Simulation summary

Cd₄Hg₃S₆Se (space group R3m, No. 160), neutral vacant cadmium site (site 2 of 4), 42-atom cell by DFT-r2SCAN (remark: doubtful: the moment doesn't fit the electron count, so bands are partly filled on this k-mesh) → net spin moment of the cell 1.17 μB, largest spin moment on one atom 0.207 μB
Ga4Al3N5P2 (space group Cm), neutral Al vacancy (site 1 of 3), 28-atom cell by DFT-HSE06 (remark: doubtful: the moment doesn't fit the electron count, so bands are partly filled on this k-mesh) → net spin moment of the cell 0.500 μB, largest spin moment on one atom 0.087 μB
alpha-PbO2-type GeO₂, lithium-for-germanium substitution, 1 in 8 by LDA+U → net spin moment of the cell 3 μB, largest spin moment on one atom 0.298 μB
RaCuB₂O₅ (space group C2, No. 5), aluminum-for-copper substitution, 20% Al by DFT-r2SCAN → net spin moment of the cell 3 μB, largest spin moment on one atom 0.609 μB
CaCr₂Se₄ (space group P2/m, No. 10), neutral hydrogen interstitial defect, 28-atom cell by DFT-PBEsol (remark: doubtful: the moment doesn't fit the electron count, so bands are partly filled on this k-mesh) → net spin moment of the cell 23.93 μB, largest spin moment on one atom 2.923 μB
La₂ScAlO₆ (space group R3, No. 146), neutral aluminum self-interstitial, 30-atom cell by DFT-HSE06 (remark: doubtful) → net spin moment of the cell 0.500 μB, largest spin moment on one atom 0.127 μB
Mn₂NiO₈, iron-for-manganese substitution in a sheet, 1 in 6 by PBEsol+U → net spin moment of the cell 7 μB, largest spin moment on one atom 1.522 μB
MgV₂O₂F₆ (space group C2, No. 5), neutral oxygen self-interstitial, 33-atom cell by DFT (LDA) → net spin moment of the cell 6 μB, largest spin moment on one atom 1.058 μB
CrVO4-type InVO₄, palladium-for-vanadium substitution, 1 in 6 by mBEEF → net spin moment of the cell 0.999 μB, largest spin moment on one atom 0.377 μB
tetragonal SrWO₄, iridium-for-tungsten substitution, 1 in 4 by DFT-PBEsol (remark: doubtful: it relaxed to a cell whose proportions differ from the given one's by over 8%) → net spin moment of the cell 1 μB, largest spin moment on one atom 0.434 μB
AgP₂VS₆, neutral phosphorus-on-sulfur antisite defect (site 3 of 3) in a sheet, 20-atom cell by WC (remark: not the ground state; doubtful: the smearing may have much effect on the result) → net spin moment of the cell 2.8 μB, largest spin moment on one atom 1.238 μB
Ac₂MnNiO₆ (space group C2/m, No. 12), neutral nickel-on-manganese antisite defect, 40-atom cell by r²SCAN+rVV10 → net spin moment of the cell 17 μB, largest spin moment on one atom 2.786 μB